B2GP-PLYP-D3(BJ)//ωB97X-D3(BJ) gives the gas-phase ion-pair formation e⁻ + GeH3(OSiMe3) → GeH3⁻ + OSiMe3⁺ (rearranged) + e⁻ (remark: not checked against measurements) a reaction threshold energy from thermochemistry at 0 K of 8.92 eV. CCSD(T)//ωB97X-D3(BJ) predicts that the gas-phase dissociative ionization e⁻ + SnMeBr → SnMe + Br⁺ + 2 e⁻ (remark: not checked against measurements) has a reaction threshold energy from thermochemistry at 0 K of 15.08 eV. B2GP-PLYP-D3(BJ)//ωB97X-D3(BJ) predicts that the gas-phase dissociative ionization e⁻ + GaH(OiPr) → GaH⁺ + OiPr + 2 e⁻ (remark: not checked against measurements) has a reaction threshold energy from thermochemistry at 0 K of 10.86 eV. CCSD(T)//ωB97X-D3(BJ) gives the gas-phase dissociative electron attachment e⁻ + InMe(tBu) → InMe⁻ + tBu (remark: not checked against measurements) a reaction threshold energy from thermochemistry at 0 K of 0.53 eV. r2SCAN-D4//ωB97X-D3(BJ) predicts that the gas-phase electron-impact dissociative ionization e + SiH2(OH) → SiH2⁺ + OH + 2e (remark: not checked against measurements) has a reaction threshold energy from thermochemistry at 0 K of 13.34 eV. r2SCAN-D4//ωB97X-D3(BJ) predicts that the gas-phase dissociative electron attachment e⁻ + Rh(CO)(CNMe) → Rh(CNMe)⁻ + CO (CNMe: methyl isocyanide) (remark: not checked against measurements) has a reaction threshold energy from thermochemistry at 0 K of 1.04 eV. CCSD(T)//ωB97X-D3(BJ) predicts that the gas-phase dissociative electron attachment e⁻ + BBr3(CO) → BBr2(CO)⁻ + Br (remark: not checked against measurements) has a reaction threshold energy from thermochemistry at 0 K of 0.94 eV. B2GP-PLYP-D3(BJ)//ωB97X-D3(BJ) predicts that the gas-phase dissociative ionization e⁻ + GeFCl → GeCl + F⁺ + 2 e⁻ (remark: not checked against measurements) has a reaction threshold energy from thermochemistry at 0 K of 22.79 eV. r2SCAN-D4//ωB97X-D3(BJ) predicts that the gas-phase dissociative electron attachment e⁻ + SbHBr → SbBr⁻ + H (remark: not checked against measurements) has a reaction threshold energy from thermochemistry at 0 K of 0.96 eV. CCSD(T)//ωB97X-D3(BJ) predicts that the gas-phase dissociative electron attachment e⁻ + GeMe2(vinyl) → GeMe(vinyl) + CH3⁻ (remark: not checked against measurements) has a reaction threshold energy from thermochemistry at 0 K of 1.95 eV. ωB97M-V//ωB97X-D3(BJ) gives electron attachment to an isolated MnO(OH)2 molecule with dissociation into neutral MnO(OH) and the OH⁻ anion (remark: not checked against measurements; spin-contaminated) a reaction threshold energy from thermochemistry at 0 K of 1.41 eV. CCSD(T)//ωB97X-D3(BJ) gives the H-loss channel forming CuCl⁻ in DEA to gaseous CuHCl (remark: not checked against measurements) a reaction threshold energy from thermochemistry at 0 K of 0.05 eV.